First-principles data

Within HSE06+SOC, holes in monoclinic Al(OH)2Br·2H2O (C2/c) (remark: The holes are so heavy that they may hop rather than move in bands, which the calculation assumes) is found to have a S at carrier concentration 1e+18 cm⁻³ and T = 600 K of 828 μV K⁻¹, a S at carrier concentration 1e+19 cm⁻³ and T = 600 K of 630 μV K⁻¹, a S at carrier concentration 1e+20 cm⁻³ and T = 600 K of 431 μV K⁻¹ and a S at carrier concentration 1e+21 cm⁻³ and T = 600 K of 235 μV K⁻¹. Conduction electrons in pyrite-type PtBi2 was studied in r²SCAN+SOC (remark: The undoped crystal's own electrons and holes change the coefficient by 10 μV/K or more up to 10²¹ per cm³ at 300 K, up to 10²¹ at 600 K and up to 10²¹ at 900 K, and the second set's often at heavier doping and lower temperature too. Those values, of which some even have their sign reversed, hang on the overlap, and on giving electrons and holes the same relaxation time. HSE06 gives these bands no gap), where its S at carrier concentration 1e+18 cm⁻³ and T = 600 K equals 12 μV K⁻¹, its S at carrier concentration 1e+19 cm⁻³ and T = 600 K equals 11 μV K⁻¹, its S at carrier concentration 1e+20 cm⁻³ and T = 600 K equals 8 μV K⁻¹ and its S at carrier concentration 1e+21 cm⁻³ and T = 600 K equals -28 μV K⁻¹. Holes in Sn5TeS4 (C2/m) was studied in HSE06+SOC, where its S at carrier concentration 1e+18 cm⁻³ and T = 600 K equals 17 μV K⁻¹, its S at carrier concentration 1e+19 cm⁻³ and T = 600 K equals 85 μV K⁻¹ and its S at carrier concentration 1e+20 cm⁻³ and T = 600 K equals 89 μV K⁻¹. Holes in layered perovskite Rb2MgF4 was studied in r²SCAN+SOC (remark: The holes are so heavy that they may hop rather than move in bands, which the calculation assumes), where its S at carrier concentration 1e+18 cm⁻³ and T = 600 K equals 926 μV K⁻¹, its S at carrier concentration 1e+19 cm⁻³ and T = 600 K equals 728 μV K⁻¹, its S at carrier concentration 1e+20 cm⁻³ and T = 600 K equals 530 μV K⁻¹ and its S at carrier concentration 1e+21 cm⁻³ and T = 600 K equals 332 μV K⁻¹. Holes in tetragonal BaSrO2 (P4/mmm) was studied in r²SCAN+SOC, where its S at carrier concentration 1e+18 cm⁻³ and T = 600 K equals 692 μV K⁻¹, its S at carrier concentration 1e+19 cm⁻³ and T = 600 K equals 495 μV K⁻¹, its S at carrier concentration 1e+20 cm⁻³ and T = 600 K equals 302 μV K⁻¹ and its S at carrier concentration 1e+21 cm⁻³ and T = 600 K equals 143 μV K⁻¹. Conduction electrons in keutschite (AgCu2AsS4) was studied in r²SCAN+SOC (remark: The undoped crystal's own electrons and holes change the coefficient by 10 μV/K or more up to 10¹⁸ per cm³ at 600 K and up to 10¹⁹ at 900 K, and the second set's often at heavier doping and lower temperature too. Those values hang on the gap, and on giving electrons and holes the same relaxation time. r2SCAN usually makes a gap too narrow. HSE06 gives these bands a gap of 1.21 eV), where its S at carrier concentration 1e+18 cm⁻³ and T = 600 K equals -306 μV K⁻¹, its S at carrier concentration 1e+19 cm⁻³ and T = 600 K equals -321 μV K⁻¹, its S at carrier concentration 1e+20 cm⁻³ and T = 600 K equals -186 μV K⁻¹ and its S at carrier concentration 1e+21 cm⁻³ and T = 600 K equals -82 μV K⁻¹. Conduction electrons in trigonal YGaI (P-3m1) was studied in r²SCAN+SOC (remark: The undoped crystal's own electrons and holes change the coefficient by 10 μV/K or more up to 10²⁰ per cm³ at 300 K, up to 10²¹ at 600 K and up to 10²¹ at 900 K, and the second set's often at heavier doping and lower temperature too. Those values hang on the overlap, and on giving electrons and holes the same relaxation time. r2SCAN can close a real gap. HSE06 gives these bands no gap), where its S at carrier concentration 1e+18 cm⁻³ and T = 600 K equals -66 μV K⁻¹, its S at carrier concentration 1e+19 cm⁻³ and T = 600 K equals -66 μV K⁻¹, its S at carrier concentration 1e+20 cm⁻³ and T = 600 K equals -65 μV K⁻¹ and its S at carrier concentration 1e+21 cm⁻³ and T = 600 K equals -46 μV K⁻¹. Within HSE06+SOC, holes in TaTe4 (P4/mcc) is found to have a S at carrier concentration 1e+18 cm⁻³ and T = 600 K of -8 μV K⁻¹, a S at carrier concentration 1e+19 cm⁻³ and T = 600 K of -8 μV K⁻¹, a S at carrier concentration 1e+20 cm⁻³ and T = 600 K of -8 μV K⁻¹ and a S at carrier concentration 1e+21 cm⁻³ and T = 600 K of -9 μV K⁻¹. Within HSE06+SOC, holes in orthorhombic CaTi2SnO6 (Amm2) is found to have a S at carrier concentration 1e+18 cm⁻³ and T = 600 K of 651 μV K⁻¹, a S at carrier concentration 1e+19 cm⁻³ and T = 600 K of 453 μV K⁻¹, a S at carrier concentration 1e+20 cm⁻³ and T = 600 K of 258 μV K⁻¹ and a S at carrier concentration 1e+21 cm⁻³ and T = 600 K of 92 μV K⁻¹. Conduction electrons in rhombohedral Ba2BiSbO6 (R-3) was studied in r²SCAN+SOC, where its S at carrier concentration 1e+18 cm⁻³ and T = 600 K equals -582 μV K⁻¹, its S at carrier concentration 1e+19 cm⁻³ and T = 600 K equals -385 μV K⁻¹, its S at carrier concentration 1e+20 cm⁻³ and T = 600 K equals -202 μV K⁻¹ and its S at carrier concentration 1e+21 cm⁻³ and T = 600 K equals -77 μV K⁻¹. Within r²SCAN+SOC, conduction electrons in tetragonal BaSr3Sb2O (I4mm) (remark: The undoped crystal's own electrons and holes change the coefficient by 10 μV/K or more up to 10¹⁸ per cm³ at 900 K, and the second set's often at heavier doping and lower temperature too. Those values hang on the gap, and on giving electrons and holes the same relaxation time. r2SCAN usually makes a gap too narrow. HSE06 gives these bands a gap of 1.13 eV) is found to have a S at carrier concentration 1e+18 cm⁻³ and T = 600 K of -433 μV K⁻¹, a S at carrier concentration 1e+19 cm⁻³ and T = 600 K of -241 μV K⁻¹ and a S at carrier concentration 1e+20 cm⁻³ and T = 600 K of -90 μV K⁻¹. Within r²SCAN+SOC, holes in orthorhombic Ag2ZnSiS4 (Pmn2_1) is found to have a S at carrier concentration 1e+18 cm⁻³ and T = 600 K of 664 μV K⁻¹, a S at carrier concentration 1e+19 cm⁻³ and T = 600 K of 466 μV K⁻¹, a S at carrier concentration 1e+20 cm⁻³ and T = 600 K of 274 μV K⁻¹ and a S at carrier concentration 1e+21 cm⁻³ and T = 600 K of 110 μV K⁻¹. Within HSE06+SOC, holes in monoclinic SrCuSbTe3 (P2_1/m) is found to have a S at carrier concentration 1e+18 cm⁻³ and T = 600 K of 639 μV K⁻¹, a S at carrier concentration 1e+19 cm⁻³ and T = 600 K of 442 μV K⁻¹, a S at carrier concentration 1e+20 cm⁻³ and T = 600 K of 242 μV K⁻¹ and a S at carrier concentration 1e+21 cm⁻³ and T = 600 K of 44 μV K⁻¹. Electrons in BaZr(AsO4)2 (C2/m) was studied in HSE06+SOC, where its S at carrier concentration 1e+18 cm⁻³ and T = 600 K equals -628 μV K⁻¹, its S at carrier concentration 1e+19 cm⁻³ and T = 600 K equals -430 μV K⁻¹, its S at carrier concentration 1e+20 cm⁻³ and T = 600 K equals -232 μV K⁻¹ and its S at carrier concentration 1e+21 cm⁻³ and T = 600 K equals -58 μV K⁻¹. Within r²SCAN+SOC, conduction electrons in monoclinic KInP2S7 (C2) is found to have a S at carrier concentration 1e+18 cm⁻³ and T = 600 K of -705 μV K⁻¹, a S at carrier concentration 1e+19 cm⁻³ and T = 600 K of -507 μV K⁻¹, a S at carrier concentration 1e+20 cm⁻³ and T = 600 K of -309 μV K⁻¹ and a S at carrier concentration 1e+21 cm⁻³ and T = 600 K of -115 μV K⁻¹. Conduction electrons in spinel Zr3N4 was studied in HSE06+SOC, where its S at carrier concentration 1e+18 cm⁻³ and T = 600 K equals -516 μV K⁻¹, its S at carrier concentration 1e+19 cm⁻³ and T = 600 K equals -320 μV K⁻¹ and its S at carrier concentration 1e+20 cm⁻³ and T = 600 K equals -143 μV K⁻¹.